{"formula": "Ti", "sg": "P6_3/mmc, hexagonal", "case": "randomly placed Al atoms on Ti sites, 3.1 per 100 lattice sites, atoms at rest, averaged over directions", "xc": "r2SCAN + Kubo-Greenwood on PBEsol geometries", "remark": "not checked against measurements; the extrapolation to zero broadening is over 20% unsure", "residual resistivity ρ_0 [uOhm cm]": 49.1, "residual electrical resistivity normalized by defect concentration [μΩ cm per % of sites]": 16}
{"formula": "Ti36Al54C10 in the amorphous state", "case": "melt-quenched, atoms at rest", "xc": "LDA + Kubo-Greenwood on PBEsol geometries", "remark": "the same calculation in r2SCAN missed its lab check on glasses; some light atoms bonded to each other; a learned potential made the glass", "residual resistivity ρ_0 [uOhm cm]": 186}
{"formula": "HfAl", "sg": "Cmcm, orthorhombic", "case": "antisite disorder, long-range order parameter 0.75, where 1 is ordered and 0 random, atoms at rest, averaged over directions", "xc": "r2SCAN + Kubo-Greenwood on PBEsol geometries", "remark": "not checked against measurements; a cell changed shape, which a film might not allow", "residual resistivity ρ_0 [uOhm cm]": 162}
{"formula": "HfN", "sg": "Fm-3m", "case": "randomly placed Ti atoms on Hf sites, 2.9 per 100 lattice sites, or 6% of the Hf sites, atoms at rest, averaged over directions", "xc": "LDA + Kubo-Greenwood on PBEsol geometries", "remark": "not checked against measurements; the extrapolation to zero broadening is over 20% unsure", "residual resistivity ρ_0 [uOhm cm]": 2.9, "residual electrical resistivity normalized by defect concentration [μΩ cm per % of sites]": 1.0}
{"formula": "TiN", "sg": "Fm-3m", "case": "randomly placed Si atoms on Ti sites, 2.9 per 100 lattice sites, or 6% of the Ti sites, atoms at rest, averaged over directions", "xc": "r2SCAN + Kubo-Greenwood on PBEsol geometries", "remark": "not checked against measurements", "residual resistivity ρ_0 [uOhm cm]": 28.2, "residual electrical resistivity normalized by defect concentration [μΩ cm per % of sites]": 9.8}
{"formula": "TiSi2", "sg": "Cmcm, orthorhombic", "case": "randomly placed Ti vacancies, 3.0 per 100 lattice sites, or 9% of the Ti sites, atoms at rest, averaged over directions", "xc": "LDA + Kubo-Greenwood on PBEsol geometries", "remark": "not checked against measurements", "residual resistivity ρ_0 [uOhm cm]": 150, "residual electrical resistivity normalized by defect concentration [μΩ cm per % of sites]": 50}
{"formula": "Cu", "sg": "Fm-3m, cubic", "case": "randomly placed P atoms on Cu sites, 2.9 per 100 lattice sites, atoms at rest, averaged over directions", "xc": "PBEsol + Kubo-Greenwood", "remark": "not checked against measurements", "residual resistivity ρ_0 [uOhm cm]": 16.2, "residual electrical resistivity normalized by defect concentration [μΩ cm per % of sites]": 5.6}
{"formula": "Pd2Si in the amorphous state", "case": "melt-quenched, atoms at rest", "xc": "PBEsol + Kubo-Greenwood", "remark": "the same calculation in r2SCAN missed its lab check on glasses; a learned potential made the glass", "residual resistivity ρ_0 [uOhm cm]": 157}
{"formula": "Ir", "sg": "Fm-3m, cubic", "case": "randomly placed interstitial N atoms, 2.9 per 100 lattice sites, atoms at rest, averaged over directions", "xc": "LDA + Kubo-Greenwood on PBEsol geometries", "remark": "not checked against measurements", "residual resistivity ρ_0 [uOhm cm]": 12.5, "residual electrical resistivity normalized by defect concentration [μΩ cm per % of sites]": 4.3}
{"formula": "NbSi2", "sg": "P6_222, hexagonal", "case": "randomly placed Si atoms on Nb sites, 3.2 per 100 lattice sites, or 10% of the Nb sites, atoms at rest, averaged over directions", "xc": "PBEsol + Kubo-Greenwood", "remark": "not checked against measurements; many defects may have changed form on relaxing", "residual resistivity ρ_0 [uOhm cm]": 164, "residual electrical resistivity normalized by defect concentration [μΩ cm per % of sites]": 52}
{"formula": "amorphous Ru54Ta36N10", "case": "melt-quenched, atoms at rest", "xc": "r2SCAN + Kubo-Greenwood on PBEsol geometries", "remark": "this method missed its lab check on glasses; a learned potential made the glass", "residual resistivity ρ_0 [uOhm cm]": 161}
{"formula": "CuAl2", "sg": "I4/mcm", "case": "randomly placed Al atoms on Cu sites, 6.2 per 100 lattice sites, or 19% of the Cu sites, atoms at rest, averaged over directions", "xc": "LDA + Kubo-Greenwood on PBEsol geometries", "remark": "not checked against measurements; the extrapolation to zero broadening is over 20% unsure; may be somewhat high, as the method gives the perfect crystal a resistivity too", "residual resistivity ρ_0 [uOhm cm]": 4.3, "residual electrical resistivity normalized by defect concentration [μΩ cm per % of sites]": 0.69}
{"formula": "amorphous Mo54Si36C10", "case": "melt-quenched, atoms at rest", "xc": "LDA + Kubo-Greenwood on PBEsol geometries", "remark": "the same calculation in r2SCAN missed its lab check on glasses; a learned potential made the glass", "residual resistivity ρ_0 [uOhm cm]": 177}
{"formula": "Mo2N", "sg": "I4_1/amd, tetragonal", "case": "randomly placed Mo vacancies, 3.1 per 100 lattice sites, or 5% of the Mo sites, atoms at rest, averaged over directions", "xc": "LDA + Kubo-Greenwood on PBEsol geometries", "remark": "not checked against measurements; the perfect host distorts too; even the perfect host changes shape in PBEsol, so it may not keep this structure", "residual resistivity ρ_0 [uOhm cm]": 90.1, "residual electrical resistivity normalized by defect concentration [μΩ cm per % of sites]": 29}
{"formula": "VSi2", "sg": "P6_222, hexagonal", "case": "antisite disorder, long-range order parameter 0.76, where 1 is ordered and 0 random, atoms at rest, averaged over directions", "xc": "PBEsol + Kubo-Greenwood", "remark": "not checked against measurements; the host has few or slow carriers, so it may be off severalfold", "residual resistivity ρ_0 [uOhm cm]": 205}
{"formula": "NiAl", "sg": "Pm-3m", "case": "randomly placed Al atoms on Ni sites, 2.8 per 100 lattice sites, or 6% of the Ni sites, atoms at rest, averaged over directions", "xc": "LDA + Kubo-Greenwood on PBEsol geometries", "remark": "not checked against measurements", "residual resistivity ρ_0 [uOhm cm]": 6.2, "residual electrical resistivity normalized by defect concentration [μΩ cm per % of sites]": 2.2}
{"formula": "W80P20 in the amorphous state", "case": "melt-quenched, atoms at rest", "xc": "PBEsol + Kubo-Greenwood", "remark": "the same calculation in r2SCAN missed its lab check on glasses; a learned potential made the glass", "residual resistivity ρ_0 [uOhm cm]": 143}
{"formula": "Rh", "sg": "Fm-3m", "case": "randomly placed interstitial C atoms, 5.8 per 100 lattice sites, atoms at rest, averaged over directions", "xc": "LDA + Kubo-Greenwood on PBEsol geometries", "remark": "not checked against measurements", "residual resistivity ρ_0 [uOhm cm]": 9.3, "residual electrical resistivity normalized by defect concentration [μΩ cm per % of sites]": 1.6}
{"formula": "W", "sg": "Im-3m, cubic", "case": "randomly placed interstitial N atoms, 3.0 per 100 lattice sites, atoms at rest, averaged over directions", "xc": "PBEsol + Kubo-Greenwood", "remark": "not checked against measurements; spin-orbit coupling, which is left out, would probably raise it", "residual resistivity ρ_0 [uOhm cm]": 22.6, "residual electrical resistivity normalized by defect concentration [μΩ cm per % of sites]": 7.5}
{"formula": "ZrSi2", "sg": "Cmcm, orthorhombic", "case": "randomly placed Zr vacancies, 11.8 per 100 lattice sites, or 35% of the Zr sites, atoms at rest, averaged over directions", "xc": "PBEsol + Kubo-Greenwood", "remark": "not checked against measurements; many defects may have changed form on relaxing; a cell changed shape, which a film might not allow", "residual resistivity ρ_0 [uOhm cm]": 155, "residual electrical resistivity normalized by defect concentration [μΩ cm per % of sites]": 13}
{"formula": "NiSi", "sg": "Pnma", "case": "randomly placed Si atoms on Ni sites, 6.2 per 100 lattice sites, or 12% of the Ni sites, atoms at rest, averaged over directions", "xc": "r2SCAN + Kubo-Greenwood on PBEsol geometries", "remark": "not checked against measurements; a cell changed shape, which a film might not allow", "residual resistivity ρ_0 [uOhm cm]": 83.7, "residual electrical resistivity normalized by defect concentration [μΩ cm per % of sites]": 13}
{"formula": "TiAl", "sg": "P4/mmm, tetragonal", "case": "randomly placed interstitial O atoms, 2.9 per 100 lattice sites, atoms at rest, averaged over directions", "xc": "r2SCAN + Kubo-Greenwood on PBEsol geometries", "remark": "not checked against measurements", "residual resistivity ρ_0 [uOhm cm]": 38.8, "residual electrical resistivity normalized by defect concentration [μΩ cm per % of sites]": 13}
{"formula": "Al3Sc", "sg": "Pm-3m, cubic", "case": "randomly placed interstitial C atoms, 12.0 per 100 lattice sites, atoms at rest, averaged over directions", "xc": "PBEsol + Kubo-Greenwood", "remark": "not checked against measurements", "residual resistivity ρ_0 [uOhm cm]": 104, "residual electrical resistivity normalized by defect concentration [μΩ cm per % of sites]": 8.7}
{"formula": "RhAl", "sg": "Pm-3m, cubic", "case": "randomly placed Cu atoms on Al sites, 6.1 per 100 lattice sites, or 12% of the Al sites, atoms at rest, averaged over directions", "xc": "r2SCAN + Kubo-Greenwood on PBEsol geometries", "remark": "not checked against measurements; the extrapolation to zero broadening is over 20% unsure", "residual resistivity ρ_0 [uOhm cm]": 35.0, "residual electrical resistivity normalized by defect concentration [μΩ cm per % of sites]": 5.7}